Computed values

| Compound | Symmetry | Case | Theory | Remark | Result |
|---|---|---|---|---|---|
| hexagonal ordered Ta0.25Nb0.75C | No. 187 | antimony atom occupying a niobium lattice site (Sb_Nb) (site 2 of 2), 1 in 12 | GGA-PBE | - | DOS within ~0.4 eV of EF 0.343 states/eV per atom |
| orthorhombic platinum silicide | - | (010) surface plane, 3.6 Å film | LDA | doubtful: it includes the strain energy of another functional's geometry | γ_surf 1.47 J/m2 |